r2SCAN meta-GGA gives the calcium platinum oxide Ca3PtO4 (I4/mmm, No. 139) (remark: doubtful) a directional harmonic mean hole mass ⟨1/m_h*⟩⁻¹ of 1.912 m₀.